According to PBE, the H_i^× defect in 2H-GeC (calculated in a cell of 48 atoms) has a net spin moment of the cell of 1 μB and a largest spin moment on one atom of 0.065 μB. According to PBEsol, the V_N^× defect (site 8 of 16) in Si9Ge3N16 in P1, triclinic (calculated in a cell of 28 atoms) has a net spin moment of the cell of 1 μB and a largest spin moment on one atom of 0.160 μB. At the PBE+D3(BJ) level, a neutral Sb vacancy (site 2 of 2) in Bi2SbTe3 in P3m1 (36-atom cell) (remark: doubtful) shows a net spin moment of the cell of 0.327 μB and a largest spin moment on one atom of 0.024 μB. At the LDA level, the Fe_Bi^× defect (site 2 of 2) in ScBi2FeO6 in R3, rhombohedral (calculated in a cell of 30 atoms) (remark: not the ground state) shows a net spin moment of the cell of 20 μB and a largest spin moment on one atom of 4.109 μB. At the PW91 level, the V_N^× defect (site 2 of 8) in Ge4SnSiN8 in P1, triclinic (calculated in a cell of 28 atoms) (remark: doubtful) shows a net spin moment of the cell of 0.397 μB and a largest spin moment on one atom of 0.060 μB. At the PBEsol+U level, F substituting for O (next to 1 Fe and 2 Nb) in FeNbO4 in Cmmm (1 in 24) shows a net spin moment of the cell of 0.916 μB and a largest spin moment on one atom of 4.290 μB. According to rVV10, P substituting for S in WMoS2Te2 in P-6m2 (under -1.6% of biaxial strain in the (0001) plane (on the ordered crystal's own axes), 1 in 8) (remark: doubtful) has a net spin moment of the cell of 0.363 μB and a largest spin moment on one atom of 0.037 μB. At the optB88-vdW level, P substituting for S (next to 3 Sn) in HfSn3S8 in R-3m (1 in 32) shows a net spin moment of the cell of 1 μB and a largest spin moment on one atom of 0.508 μB.